Simulation summary

Crystal; System; Theory; Remark; Result
Mo((CH3)3CN)(N(CH3)2)* → Mo(N(CH3)2)* + (CH3)3CN* on the Mo(110) surface; -; rev-vdW-DF2; this method puts whole depositions too far uphill; ΔE_rxn (species adsorbed separately) -0.09 eV
gas-phase reaction Ga(NH2)3 → Ga(NH2)2 + NH2; -; ωB97M-V//PBE0-D3(BJ); not checked against measurements; "bond dissociation energy at 298 K (as an enthalpy) 374.0 kJ/mol; Gibbs free energy of reaction at 298 K and 1 bar 323 kJ/mol; Gibbs free energy of reaction at 500 K and 1 bar 289 kJ/mol; Gibbs free energy of reaction at 700 K and 1 bar 256 kJ/mol"
non-crystalline InGaZnO4 formed by cooling at 270 kelvin per picosecond; "O atom (bonded to 2 Ga and 1 Zn; 3.42 Å from the defect) at interstitial H (charge +1; as a hydroxyl; nearest metals Ga at 2.3 Å, Zn at 2.5 Å, Zn at 2.7 Å, In at 2.8 Å and In at 3.5 Å)"; HSE06 on r2SCAN geometries; "such values missed their lab check; a learned potential made the glass; includes a lasting rearrangement of the glass"; C_Q(¹⁷O) 5.58 MHz
Si0.5Ge0.5(100)-(2×1), with one H on each dimer atom; reaction Ge-H* + Hf(NMe2)4 → Ge-Hf(NMe2)3* + HNMe2 (Hf(NMe2)4 = tetrakis(dimethylamido)hafnium), 1.22 nm² cell; optB88-vdW//r2SCAN+rVV10; "not checked against measurements; one random arrangement of the alloy"; "ΔE_rxn (separated reactants → adsorbed products) -1.22 eV; reaction energy from the separated reactants to the separated products -0.49 eV; ΔE_r for non-interacting reactants going to non-interacting products, with the surface annealed -0.59 eV; desorption energy of the gaseous by-product 0.73 eV"
SiHI3 adsorbed on Si-terminated tetragonal MoSi2(112); -; rev-vdW-DF2; "this method missed its lab check on binding energies; a pose with a barely broken bond is lower; some starts fell apart, so it may be short-lived"; "Gibbs adsorption energy within the harmonic approximation at 200 °C and 10 Pa 0.58 eV; Gibbs adsorption energy within the harmonic approximation at 300 °C and 10 Pa 0.84 eV; Gibbs adsorption energy within the harmonic approximation at 400 °C and 10 Pa 1.11 eV"
substitutional W impurity at a lattice site 4.4 Å beneath the (111) surface of Ir; -; RPBE on rescaled rev-vdW-DF2 geometries; the same calculation in rev-vdW-DF2 missed its lab check on pure metals; substitution energy of W for Ir relative to bulk W and bulk Ir -1.25 eV
organosilicate glass (SiCOH) with CH2 as a quarter of its bridges (modelled as Si32C16O48H32); reaction Si-O + NH3 → Si-NH2 + H-O of one molecule with one Si-O bond, lowest found in a search over such bonds; rev-vdW-DF2 on r2SCAN+rVV10 geometries; "barely checked against measurements; the glass is a bond-switching model; probably about 0.2 eV too low, to judge by coupled cluster on molecules"; energy of the transition state with respect to the separated reactants (free molecule and glass) 0.99 eV
freestanding (001)-oriented ZrO2 thin film 6 cation layers thick, cut from the ferroelectric orthorhombic Pca2_1 phase; 1 N on O sites at the positive face and as many added H⁺ at the negative face per 27 Å² cell, polar c axis; r2SCAN+rVV10; "not checked against measurements; rough, as the bare film leaves this phase"; ΔE_rxn per surface charge pair for bare slab + NH3 → modified slab + H2O 2.193 eV